Relaxed structures from a DFT study of an O vacancy holding one H in amorphous In-Sc oxide (In:Sc = 5:1)

They can include metastable forms and reference structures, such as a clean host or a free molecule. Learned potentials proposed many of the starting structures, and made any amorphous part.

A periodic cell (In50O90Sc10), relaxed in r2SCAN:
150
Lattice="12.4882 0 0 0 12.4882 0 0 0 12.4882" pbc="T T T"
Sc 8.822 10.731 0.071
O 5.731 -0.001 0.164
In 4.187 1.583 0.169
In 1.124 0.83 0.338
O 11.499 12.477 0.458
O 11.412 6.951 0.749
In 7.188 7.542 0.834
O 1.522 11.192 0.986
In 7.291 1.147 1.135
O 7.006 5.289 1.08
In 0.881 7.752 1.079
O 9.156 2.231 1.194
O 10.293 9.621 1.175
Sc 5.852 10.606 1.184
O 11.39 3.681 1.403
O 0.934 5.564 1.383
O 2.897 7.492 1.478
O 5.476 8.553 1.642
O 2.953 0.942 1.688
In 9.226 4.417 1.685
O 7.808 11.437 1.659
O 5.475 2.313 1.839
In 2.928 5.23 1.752
In 12.04 10.797 1.811
In 10.912 1.516 1.946
O 0.422 1.375 2.254
O 8.301 7.911 2.514
In 10.427 7.915 2.522
In 6.079 4.178 2.628
In 2.895 11.597 2.63
O 0.051 8.815 2.687
O 5.193 11.639 2.828
O 10.602 11.968 2.919
In 12.37 4.624 2.975
O 10.42 5.752 2.957
O 4.508 5.588 3.114
In 4.117 7.835 3.229
O 7.528 1.083 3.337
In 1.941 1.958 3.444
O 2.202 3.998 3.383
O 8.026 3.966 3.437
O 0.853 11.329 3.605
In 8.572 11.715 3.627
O 3.423 9.895 3.709
In 5.378 1.193 3.799
O 10.912 2.39 3.957
O 3.276 0.635 4.285
In 1.447 9.479 4.432
In 11.835 0.101 4.548
O 5.42 3.304 4.477
O 2.435 7.505 4.473
In 7.818 8.164 4.523
In 8.878 2.287 4.592
O 5.634 8.237 4.586
O 10.099 8.216 4.599
O 7.501 10.32 4.74
In 5.285 10.571 4.695
In 3.714 4.437 5.037
O 12.251 4.957 4.98
O 9.587 0.333 5.136
In 10.289 5.88 5.088
O 0.7 1.573 5.259
O 8.187 6.195 5.298
O 5.59 0.076 5.546
In 7.017 4.463 5.607
Sc 11.78 3.135 5.851
O 9.873 3.955 5.941
O 0.43 8.652 6.012
O 11.646 11.23 6.155
In 2.529 0.618 6.297
O 7.596 2.52 6.274
O 5.259 5.475 6.323
Sc 1.766 7.138 6.343
Sc 10.989 8.879 6.314
O 3.089 2.686 6.379
O 2.444 5.305 6.387
O 2.236 10.911 6.376
In 5.324 7.675 6.617
O 5.329 9.975 6.72
O 7.406 8.194 6.751
O 10.55 6.939 6.995
O 9.479 10.024 7.068
In 7.391 10.329 7.06
In 9.996 12.299 7.071
In 5.994 1.072 7.298
O 3.327 8.116 7.316
O 10.753 1.876 7.374
Sc 8.589 6.709 7.463
O 7.818 12.377 7.475
O 0.173 3.864 7.705
O 7.61 4.959 7.665
In 0.558 10.863 7.677
In 9.053 3.282 7.82
Sc 2.327 3.856 7.757
In 3.668 10.309 7.945
O 3.834 0.069 7.984
O 0.908 0.467 8.023
O 5.604 2.888 8.25
Sc 5.699 4.913 8.425
O 1.162 6.808 8.431
O 11.798 9.352 8.488
O 5.509 7.036 8.72
In 12.248 2.112 8.899
In 11.95 5.579 8.907
O 9.988 4.828 9.055
In 3.368 6.949 9.103
In 9.772 9.588 9.122
O 10.28 11.916 9.095
O 3.577 4.866 9.16
O 8.51 7.607 9.303
O 1.927 10.207 9.32
O 7.721 10.237 9.267
O 1.908 2.614 9.419
In 2.431 0.606 9.51
O 8.433 2.129 9.482
O 4.921 9.773 9.636
In 8.204 12.382 9.601
O 6.157 0.38 9.66
In 0.674 8.348 9.848
In 6.628 8.506 10.011
In 6.357 2.437 10.159
O 6.873 4.8 10.216
O 11.424 7.121 10.32
In 8.805 5.815 10.535
O 11.206 1.82 10.678
O 0.589 4.754 10.688
O 2.653 7.797 10.808
Sc 2.535 3.939 10.943
In 5.239 11.403 10.86
O 0.778 12.316 10.882
Sc 11.169 12.253 10.959
O 10.246 10.175 11.07
O 3.437 0.01 11.182
O 4.633 3.058 11.227
In 9.317 2.442 11.447
In 2.092 10.614 11.519
O 8.978 0.073 11.594
O 5.862 7.183 11.607
In 5.705 4.892 11.909
In 10.677 8.317 11.889
O 0.504 9.076 11.904
O 7.259 2.574 12.024
O 9.719 4.532 12.005
O 8.786 7.328 12.008
O 7.05 9.863 12.053
O 2.145 2.572 12.287
In 11.861 5.021 12.304
O 3.695 5.268 12.34
In 4.098 8.05 12.327
O 4.058 10.162 12.396

A periodic cell (HIn50O89Sc10, charge +1), relaxed in r2SCAN:
150
Lattice="12.4882 0 0 0 12.4882 0 0 0 12.4882" pbc="T T T"
Sc 8.851 10.733 0.082
O 5.736 12.475 0.126
In 4.185 1.6 0.155
In 1.126 0.864 0.331
O 11.514 0 0.451
O 11.457 6.916 0.742
In 7.204 7.631 0.791
O 1.53 11.222 0.977
In 7.283 1.138 1.121
O 6.962 5.306 1.091
In 0.867 7.739 1.129
O 9.118 2.23 1.192
O 11.312 3.654 1.237
O 10.314 9.613 1.164
Sc 5.857 10.618 1.157
O 2.888 7.498 1.444
In 9.104 4.434 1.598
O 0.922 5.464 1.579
O 5.438 8.55 1.626
O 2.947 0.972 1.684
In 2.919 5.308 1.661
O 7.821 11.472 1.651
O 5.469 2.294 1.836
In 12.057 10.793 1.792
In 10.894 1.509 1.906
O 0.419 1.472 2.238
In 10.414 7.916 2.512
O 8.292 7.976 2.501
In 6.037 4.16 2.621
In 2.905 11.622 2.616
O 0.037 8.829 2.7
O 5.205 11.651 2.811
In 12.065 4.502 2.933
O 10.298 5.744 2.914
O 10.623 11.981 2.904
O 4.363 5.469 3.136
In 4.104 7.87 3.216
O 7.535 1.095 3.348
In 1.948 2.01 3.438
H 2.398 3.751 3.43
O 7.981 3.994 3.427
O 0.87 11.344 3.582
In 8.594 11.745 3.625
O 3.436 9.924 3.702
In 5.383 1.181 3.79
O 10.898 2.581 3.832
O 3.26 0.655 4.276
In 11.872 0.072 4.538
In 8.893 2.333 4.544
O 5.463 3.278 4.494
O 2.444 7.544 4.453
In 7.827 8.185 4.514
In 1.469 9.524 4.465
O 5.643 8.227 4.563
O 10.121 8.191 4.602
O 7.52 10.348 4.736
In 5.303 10.583 4.681
O 12.27 4.959 4.909
O 9.675 0.413 5.1
In 10.308 5.917 5.082
O 0.671 1.606 5.221
In 3.845 4.393 5.169
O 8.214 6.23 5.302
O 5.566 0.087 5.553
In 7.089 4.482 5.59
Sc 11.781 3.16 5.845
O 9.879 3.986 5.925
O 0.436 8.642 6.002
O 11.649 11.213 6.143
In 2.547 0.613 6.294
O 7.633 2.53 6.26
O 2.426 5.28 6.309
O 5.314 5.488 6.315
Sc 1.775 7.138 6.307
Sc 11.008 8.888 6.32
O 3.092 2.684 6.404
O 2.217 10.908 6.353
In 5.337 7.7 6.605
O 7.415 8.211 6.744
O 5.335 9.983 6.705
O 10.589 6.931 7.017
In 10.01 12.319 7.048
O 9.486 10.028 7.064
In 7.399 10.339 7.061
In 6.058 1.111 7.261
O 3.335 8.115 7.287
O 10.756 1.898 7.36
O 7.849 12.385 7.446
Sc 8.605 6.728 7.459
O 0.159 3.89 7.675
O 7.631 4.979 7.657
In 0.554 10.877 7.688
In 9.067 3.295 7.816
Sc 2.292 3.878 7.756
In 3.664 10.309 7.926
O 3.803 0.045 7.994
O 0.892 0.485 7.993
O 5.623 2.905 8.223
Sc 5.721 4.925 8.417
O 1.175 6.812 8.396
O 11.807 9.351 8.484
O 5.513 7.047 8.7
In 11.924 5.634 8.835
In 12.236 2.134 8.89
O 9.992 4.844 9.037
O 3.574 4.871 9.115
In 3.373 6.953 9.077
In 9.784 9.615 9.123
O 10.292 11.926 9.076
O 8.513 7.627 9.3
O 1.928 10.219 9.316
O 7.725 10.257 9.275
O 1.886 2.626 9.402
In 2.403 0.612 9.497
O 8.428 2.135 9.466
O 6.162 0.397 9.616
O 4.929 9.788 9.619
In 8.212 12.397 9.587
In 0.69 8.345 9.847
In 6.626 8.517 9.983
In 6.348 2.447 10.143
O 6.871 4.81 10.196
O 11.441 7.122 10.316
In 8.793 5.83 10.507
O 11.201 1.832 10.667
O 0.605 4.785 10.66
O 2.662 7.811 10.775
In 5.192 11.451 10.805
Sc 2.533 3.951 10.914
O 0.776 12.331 10.873
Sc 11.169 12.265 10.946
O 10.269 10.18 11.071
O 3.42 0.055 11.18
O 4.632 3.083 11.219
In 9.304 2.438 11.433
In 2.077 10.624 11.517
O 8.988 0.075 11.579
O 5.875 7.199 11.583
O 9.663 4.53 11.948
In 5.712 4.915 11.888
In 10.704 8.312 11.885
O 0.519 9.063 11.923
O 7.241 2.577 12.012
O 8.838 7.286 12.035
O 7.117 9.776 12.13
In 11.825 5.02 12.225
O 2.152 2.611 12.288
O 3.692 5.322 12.271
In 4.102 8.073 12.289
O 4.067 10.183 12.36

A periodic cell (HIn50O89Sc10, charge +1), relaxed in HSE06:
150
Lattice="12.4882 0 0 0 12.4882 0 0 0 12.4882" pbc="T T T"
Sc 8.866 10.73 0.092
O 5.735 12.464 0.122
In 4.186 1.582 0.162
In 1.132 0.851 0.348
O 11.521 0.005 0.461
O 11.471 6.924 0.739
In 7.205 7.656 0.769
O 1.53 11.228 0.994
In 7.292 1.136 1.121
O 6.939 5.283 1.078
In 0.866 7.759 1.133
Sc 5.864 10.631 1.15
O 9.136 2.223 1.192
O 10.325 9.612 1.154
O 11.302 3.685 1.264
O 2.891 7.512 1.429
In 9.108 4.422 1.596
O 0.933 5.48 1.607
O 5.428 8.561 1.615
O 7.835 11.498 1.647
O 2.957 0.974 1.704
In 2.924 5.345 1.662
O 5.485 2.282 1.835
In 12.056 10.799 1.805
In 10.907 1.515 1.919
O 0.428 1.508 2.224
In 10.403 7.929 2.506
O 8.281 7.979 2.485
In 6.033 4.151 2.616
In 2.895 11.633 2.636
O 0.031 8.84 2.687
O 5.207 11.65 2.82
In 12.06 4.543 2.939
O 10.288 5.763 2.915
O 10.631 11.992 2.916
O 4.355 5.44 3.13
In 4.1 7.91 3.208
O 7.537 1.099 3.354
O 7.978 3.995 3.414
In 1.931 2 3.467
H 2.386 3.732 3.475
O 0.862 11.339 3.595
In 8.593 11.76 3.626
O 3.434 9.949 3.717
In 5.376 1.179 3.776
O 10.886 2.589 3.835
O 3.248 0.651 4.293
In 8.899 2.336 4.526
O 5.471 3.276 4.492
O 2.466 7.569 4.46
In 7.818 8.201 4.494
In 1.477 9.538 4.496
In 11.866 0.053 4.56
O 5.637 8.237 4.557
O 10.096 8.225 4.576
O 7.515 10.362 4.728
In 5.31 10.603 4.689
O 12.248 4.962 4.909
O 9.671 0.413 5.105
In 10.291 5.933 5.081
O 0.645 1.595 5.224
In 3.855 4.378 5.174
O 8.198 6.247 5.285
O 5.562 0.125 5.558
In 7.101 4.502 5.579
Sc 11.763 3.166 5.836
O 9.879 4.004 5.926
O 0.414 8.593 5.965
O 7.663 2.56 6.241
O 11.64 11.208 6.159
In 2.56 0.6 6.316
O 2.44 5.275 6.305
O 5.326 5.479 6.31
Sc 1.778 7.129 6.299
Sc 10.994 8.894 6.302
O 3.078 2.673 6.406
O 2.185 10.892 6.363
In 5.323 7.702 6.587
O 7.386 8.224 6.729
O 5.324 9.999 6.699
O 10.524 6.975 6.972
O 9.473 10.024 7.067
In 7.39 10.336 7.069
In 10.01 12.323 7.051
In 6.182 1.186 7.186
O 3.336 8.102 7.289
O 10.745 1.906 7.353
Sc 8.581 6.763 7.444
O 7.86 12.377 7.446
O 0.157 3.882 7.685
Sc 2.287 3.868 7.747
O 7.648 4.988 7.652
In 0.544 10.882 7.709
In 9.091 3.327 7.822
In 3.651 10.3 7.935
O 0.857 0.475 8.014
O 3.719 12.483 8.033
O 5.662 2.898 8.218
Sc 5.74 4.922 8.408
O 1.175 6.794 8.398
O 11.809 9.352 8.478
O 5.508 7.034 8.68
In 12.223 2.121 8.873
In 11.974 5.59 8.918
O 3.578 4.849 9.105
O 10.025 4.845 9.062
In 3.373 6.923 9.062
In 9.791 9.633 9.115
O 10.286 11.922 9.075
O 8.496 7.612 9.302
O 1.918 10.196 9.328
O 7.73 10.248 9.273
O 8.435 2.142 9.448
O 1.88 2.622 9.391
In 2.365 0.609 9.52
O 6.18 0.39 9.627
O 4.946 9.797 9.613
In 8.213 12.393 9.59
In 0.708 8.347 9.84
In 6.615 8.505 9.952
In 6.352 2.43 10.143
O 6.863 4.811 10.204
O 11.48 7.127 10.324
In 8.787 5.816 10.503
O 11.195 1.817 10.645
O 0.605 4.766 10.706
O 2.689 7.783 10.753
In 5.17 11.469 10.785
Sc 2.549 3.915 10.916
O 0.771 12.314 10.893
Sc 11.161 12.265 10.955
O 10.27 10.157 11.068
O 3.412 0.053 11.18
O 4.657 3.069 11.235
In 9.312 2.43 11.421
In 2.067 10.63 11.53
O 9.013 0.052 11.563
O 5.866 7.215 11.578
O 9.665 4.519 11.949
In 5.695 4.932 11.88
In 10.698 8.296 11.877
O 0.558 9.055 11.918
O 7.273 2.52 11.991
O 8.845 7.261 12.032
O 7.145 9.76 12.182
O 2.168 2.554 12.252
In 11.818 5.027 12.252
O 3.678 5.272 12.279
In 4.101 8.101 12.272
O 4.064 10.19 12.34

A periodic cell (In50O90Sc10), relaxed in HSE06:
150
Lattice="12.4882 0 0 0 12.4882 0 0 0 12.4882" pbc="T T T"
Sc 8.854 10.723 0.094
O 5.737 12.468 0.149
In 4.192 1.577 0.18
In 1.134 0.816 0.348
O 11.505 12.469 0.467
O 11.425 6.956 0.745
In 7.188 7.593 0.799
O 1.53 11.195 1.001
In 7.3 1.143 1.143
O 6.951 5.298 1.062
In 0.882 7.764 1.078
O 9.18 2.213 1.199
O 10.313 9.611 1.168
Sc 5.864 10.616 1.17
O 11.39 3.7 1.436
O 0.935 5.582 1.42
O 2.897 7.499 1.463
O 5.455 8.566 1.633
O 2.962 0.942 1.701
In 9.241 4.396 1.687
O 7.825 11.476 1.656
O 5.492 2.302 1.843
In 2.925 5.248 1.767
In 12.046 10.8 1.82
In 10.922 1.505 1.965
O 0.43 1.399 2.238
O 8.286 7.92 2.496
In 10.411 7.919 2.514
In 6.078 4.182 2.616
O 0.056 8.821 2.674
In 2.89 11.609 2.65
O 5.196 11.635 2.833
O 10.61 11.966 2.935
In 12.366 4.659 2.986
O 10.41 5.769 2.961
O 4.502 5.588 3.112
In 4.119 7.852 3.218
O 7.526 1.085 3.349
O 2.217 3.985 3.384
O 8.027 3.961 3.41
In 1.924 1.959 3.458
O 0.845 11.321 3.613
In 8.57 11.726 3.632
O 3.417 9.912 3.718
In 5.373 1.197 3.792
O 10.896 2.372 3.969
O 3.267 0.649 4.291
In 1.44 9.465 4.417
O 5.427 3.318 4.468
O 2.453 7.521 4.475
In 7.808 8.174 4.502
In 11.832 0.08 4.567
In 8.873 2.284 4.586
O 5.629 8.246 4.581
O 10.075 8.253 4.572
O 7.495 10.331 4.733
In 5.29 10.585 4.696
In 3.716 4.431 5.035
O 12.222 4.94 4.976
O 9.577 0.328 5.145
In 10.265 5.879 5.085
O 0.683 1.56 5.258
O 8.168 6.203 5.282
O 5.574 0.11 5.554
In 7.018 4.476 5.606
Sc 11.758 3.126 5.846
O 9.863 3.959 5.94
O 0.412 8.617 5.971
O 11.634 11.227 6.17
In 2.542 0.617 6.31
O 7.605 2.54 6.265
O 5.266 5.472 6.326
Sc 1.775 7.143 6.34
Sc 10.977 8.885 6.292
O 3.07 2.687 6.38
O 2.448 5.308 6.375
O 2.217 10.918 6.394
In 5.312 7.678 6.602
O 7.381 8.203 6.737
O 5.323 9.992 6.713
O 10.49 6.973 6.945
O 9.467 10.015 7.075
In 7.385 10.323 7.07
In 9.991 12.299 7.075
In 6.078 1.124 7.257
O 3.332 8.11 7.317
O 10.741 1.879 7.369
Sc 8.565 6.74 7.454
O 7.822 12.365 7.48
O 0.164 3.86 7.717
Sc 2.314 3.86 7.749
O 7.621 4.969 7.665
In 0.554 10.873 7.689
In 9.066 3.306 7.828
In 3.663 10.319 7.945
O 3.782 0.05 8.015
O 0.877 0.464 8.043
O 5.638 2.887 8.255
Sc 5.709 4.912 8.418
O 1.165 6.794 8.431
O 11.807 9.358 8.479
O 5.505 7.03 8.703
In 12.234 2.104 8.886
In 11.988 5.548 8.977
O 10.014 4.828 9.077
O 3.579 4.855 9.15
In 3.37 6.929 9.088
In 9.784 9.607 9.118
O 10.274 11.907 9.093
O 8.495 7.592 9.309
O 1.928 10.2 9.328
O 7.73 10.229 9.278
O 1.901 2.619 9.407
In 2.399 0.612 9.521
O 8.443 2.137 9.472
O 4.95 9.803 9.62
In 8.206 12.38 9.606
O 6.176 0.39 9.663
In 0.693 8.354 9.838
In 6.618 8.498 9.983
In 6.368 2.439 10.169
O 6.859 4.798 10.23
O 11.464 7.135 10.315
In 8.793 5.786 10.533
O 11.205 1.8 10.66
O 0.59 4.741 10.738
O 2.683 7.785 10.783
In 5.194 11.446 10.825
Sc 2.546 3.909 10.948
O 0.776 12.302 10.9
Sc 11.165 12.246 10.966
O 10.256 10.145 11.071
O 3.421 0.03 11.181
O 4.661 3.055 11.251
In 9.332 2.42 11.445
In 2.081 10.62 11.527
O 9.011 0.041 11.575
O 5.841 7.206 11.593
In 5.669 4.935 11.9
In 10.665 8.286 11.875
O 0.548 9.065 11.898
O 7.298 2.506 12.012
O 9.727 4.508 12.013
O 8.805 7.267 12.014
O 7.122 9.781 12.152
O 2.159 2.526 12.258
In 11.861 5.018 12.34
In 4.09 8.082 12.319
O 3.662 5.221 12.352
O 4.066 10.176 12.36

A periodic cell (HIn50O89Sc10, net moment 1 μB), relaxed in r2SCAN:
150
Lattice="12.4882 0 0 0 12.4882 0 0 0 12.4882" pbc="T T T"
Sc 8.848 10.726 0.099
O 5.738 12.465 0.141
In 4.181 1.589 0.177
In 1.121 0.816 0.363
O 11.496 12.463 0.461
O 11.447 6.895 0.736
In 7.203 7.622 0.81
O 1.517 11.158 1.002
O 6.939 5.303 1.097
In 0.883 7.692 1.135
In 7.284 1.128 1.155
O 9.137 2.211 1.232
O 10.303 9.589 1.181
Sc 5.835 10.614 1.181
O 11.393 3.581 1.312
O 2.905 7.445 1.473
O 2.923 0.932 1.634
In 2.963 5.19 1.645
O 0.934 5.49 1.568
O 5.45 8.549 1.649
In 9.141 4.402 1.653
O 7.812 11.456 1.671
O 5.497 2.279 1.848
In 12.048 10.764 1.815
In 10.916 1.484 1.94
O 0.42 1.225 2.361
H 3.002 3.511 2.408
O 8.301 7.913 2.523
In 10.425 7.873 2.516
In 6.014 4.174 2.634
O 0.032 8.777 2.702
In 2.844 11.658 2.679
O 5.183 11.66 2.83
O 10.362 5.695 2.934
O 10.61 11.944 2.927
In 12.186 4.468 3.006
O 4.41 5.561 3.218
In 4.109 7.829 3.236
O 7.52 1.077 3.381
In 1.879 2.188 3.436
O 7.973 3.982 3.439
O 0.85 11.273 3.62
In 8.59 11.732 3.644
O 3.427 9.915 3.698
In 5.348 1.191 3.797
O 10.902 2.536 3.886
O 3.198 0.758 4.233
In 1.463 9.461 4.446
In 11.893 0.083 4.53
O 5.46 3.289 4.504
O 2.442 7.528 4.489
In 7.822 8.182 4.527
In 8.881 2.311 4.572
O 5.639 8.24 4.589
O 10.119 8.189 4.603
In 5.283 10.575 4.688
O 7.506 10.341 4.752
O 12.246 4.994 4.997
O 9.658 0.393 5.118
In 10.3 5.911 5.1
In 3.865 4.434 5.179
O 0.656 1.593 5.315
O 8.207 6.228 5.314
O 5.485 0.097 5.566
In 7.094 4.475 5.604
Sc 11.767 3.153 5.875
O 9.853 3.977 5.944
O 0.44 8.652 6.035
O 11.642 11.217 6.144
In 2.548 0.642 6.274
O 7.609 2.52 6.282
O 2.423 5.28 6.317
Sc 1.762 7.133 6.341
Sc 11.001 8.894 6.322
O 3.132 2.702 6.427
O 5.326 5.491 6.351
O 2.241 10.935 6.359
In 5.332 7.704 6.628
O 5.332 9.988 6.717
O 7.411 8.208 6.765
O 10.563 6.952 7.029
O 9.481 10.023 7.078
In 7.394 10.335 7.079
In 10.007 12.31 7.058
In 6.002 1.09 7.297
O 3.331 8.111 7.309
O 10.739 1.897 7.385
Sc 8.599 6.728 7.483
O 7.824 12.383 7.456
O 0.152 3.888 7.71
O 7.634 4.972 7.677
In 0.564 10.881 7.667
In 9.052 3.285 7.838
Sc 2.293 3.878 7.765
In 3.665 10.329 7.935
O 3.81 0.078 7.997
O 0.882 0.476 8.03
O 5.627 2.901 8.265
Sc 5.725 4.919 8.438
O 1.176 6.799 8.422
O 11.81 9.375 8.481
O 5.514 7.043 8.725
In 12.231 2.121 8.903
In 11.929 5.617 8.893
O 9.992 4.827 9.074
O 3.573 4.87 9.121
In 3.376 6.953 9.104
In 9.79 9.591 9.136
O 10.281 11.923 9.086
O 8.504 7.614 9.325
O 1.932 10.23 9.313
O 7.736 10.25 9.289
O 1.891 2.623 9.4
In 2.396 0.601 9.515
O 8.433 2.129 9.495
O 6.16 0.396 9.639
O 4.946 9.799 9.609
In 8.211 12.393 9.597
In 0.683 8.363 9.838
In 6.629 8.52 10.007
In 6.356 2.445 10.182
O 6.88 4.802 10.225
O 11.404 7.18 10.263
In 8.812 5.813 10.549
O 11.21 1.815 10.686
O 0.596 4.803 10.693
O 2.665 7.863 10.772
In 5.2 11.438 10.827
Sc 2.524 3.936 10.923
O 0.777 12.293 10.9
Sc 11.174 12.243 10.956
O 10.268 10.172 11.083
O 3.426 0.035 11.181
O 4.631 3.088 11.265
In 9.319 2.417 11.465
In 2.086 10.593 11.536
O 8.988 0.062 11.592
O 5.879 7.207 11.597
In 5.688 4.945 11.893
In 10.714 8.304 11.897
O 0.512 9.03 11.931
O 7.266 2.55 12.036
O 9.701 4.51 12.01
O 8.837 7.282 12.052
O 7.114 9.775 12.14
O 2.09 2.575 12.244
O 3.667 5.394 12.206
In 11.877 4.965 12.321
In 4.09 8.036 12.319
O 4.077 10.154 12.362

A periodic cell (HIn50O89Sc10, net moment 1 μB), relaxed in HSE06:
150
Lattice="12.4882 0 0 0 12.4882 0 0 0 12.4882" pbc="T T T"
Sc 8.862 10.722 0.107
O 5.738 12.455 0.137
In 4.184 1.577 0.18
In 1.133 0.804 0.374
O 11.498 12.464 0.468
O 11.458 6.904 0.736
In 7.201 7.638 0.793
O 1.512 11.158 1.015
O 6.897 5.297 1.086
In 0.887 7.704 1.139
In 7.29 1.128 1.157
O 9.154 2.197 1.229
O 10.317 9.587 1.172
Sc 5.842 10.623 1.172
O 11.38 3.609 1.344
O 2.909 7.445 1.458
O 2.937 0.916 1.638
O 0.937 5.504 1.592
O 5.44 8.558 1.64
In 9.167 4.379 1.662
In 2.959 5.194 1.656
O 7.827 11.483 1.666
In 12.047 10.77 1.824
O 5.507 2.274 1.852
In 10.926 1.484 1.952
O 0.427 1.248 2.34
H 2.993 3.509 2.422
O 8.292 7.922 2.507
In 10.414 7.884 2.511
In 6.014 4.173 2.629
O 0.034 8.786 2.691
In 2.834 11.661 2.692
O 5.191 11.656 2.841
O 10.357 5.712 2.939
O 10.617 11.95 2.942
In 12.187 4.502 3.017
O 4.403 5.554 3.217
In 4.108 7.842 3.226
O 7.521 1.082 3.386
O 7.977 3.979 3.421
In 1.86 2.179 3.461
O 0.842 11.269 3.628
In 8.587 11.744 3.644
O 3.422 9.932 3.707
In 5.342 1.192 3.784
O 10.889 2.531 3.893
O 3.19 0.76 4.24
O 5.468 3.299 4.501
O 2.46 7.547 4.495
In 7.814 8.193 4.507
In 1.461 9.461 4.451
In 11.887 0.061 4.551
In 8.883 2.309 4.562
O 5.632 8.249 4.582
O 10.099 8.214 4.581
O 7.503 10.351 4.742
In 5.288 10.587 4.688
O 12.222 4.989 5.001
O 9.649 0.39 5.126
In 10.285 5.921 5.101
In 3.882 4.441 5.185
O 0.638 1.576 5.317
O 8.193 6.239 5.298
O 5.482 0.132 5.571
In 7.107 4.49 5.6
Sc 11.749 3.153 5.867
O 9.848 3.987 5.944
O 0.419 8.612 5.997
O 11.633 11.214 6.162
In 2.56 0.636 6.286
O 7.629 2.542 6.27
O 2.437 5.283 6.312
Sc 1.768 7.133 6.338
Sc 10.989 8.898 6.308
O 3.111 2.704 6.412
O 5.342 5.49 6.35
O 2.214 10.93 6.374
In 5.321 7.712 6.614
O 7.385 8.222 6.748
O 5.323 10.005 6.71
O 10.504 6.989 6.989
O 9.47 10.02 7.08
In 7.388 10.334 7.082
In 10.007 12.314 7.063
In 6.109 1.156 7.232
O 3.335 8.104 7.312
O 10.729 1.905 7.382
Sc 8.574 6.762 7.471
O 7.834 12.375 7.457
O 0.15 3.88 7.721
O 7.65 4.981 7.675
In 0.556 10.887 7.686
In 9.073 3.313 7.847
Sc 2.289 3.873 7.754
In 3.656 10.335 7.939
O 3.74 0.049 8.021
O 0.843 0.468 8.061
O 5.661 2.898 8.261
Sc 5.742 4.92 8.432
O 1.177 6.784 8.424
O 11.814 9.373 8.477
O 5.513 7.037 8.707
In 12.22 2.115 8.893
In 11.973 5.578 8.969
O 10.022 4.825 9.104
O 3.579 4.855 9.108
In 3.38 6.931 9.089
In 9.797 9.615 9.129
O 10.273 11.917 9.086
O 8.491 7.602 9.327
O 1.925 10.211 9.324
O 7.74 10.242 9.286
O 1.889 2.624 9.39
In 2.366 0.603 9.53
O 8.438 2.137 9.481
O 6.176 0.393 9.645
O 4.963 9.817 9.599
In 8.21 12.39 9.6
In 0.702 8.361 9.833
In 6.619 8.512 9.982
In 6.36 2.433 10.181
O 6.871 4.803 10.234
O 11.447 7.176 10.276
In 8.804 5.801 10.549
O 11.201 1.803 10.668
O 0.595 4.778 10.741
O 2.692 7.831 10.754
In 5.178 11.458 10.809
Sc 2.539 3.905 10.928
O 0.774 12.283 10.921
Sc 11.165 12.244 10.966
O 10.271 10.15 11.082
O 3.418 0.038 11.176
O 4.654 3.072 11.275
In 9.325 2.409 11.456
In 2.075 10.6 11.547
O 9.01 0.039 11.574
O 5.865 7.226 11.589
In 5.669 4.961 11.885
In 10.71 8.287 11.888
O 0.551 9.017 11.926
O 7.291 2.498 12.019
O 9.699 4.499 12.019
O 8.841 7.261 12.049
O 2.11 2.535 12.226
O 3.651 5.339 12.219
O 7.14 9.76 12.188
In 11.87 4.975 12.35
In 4.086 8.061 12.311
O 4.072 10.161 12.342
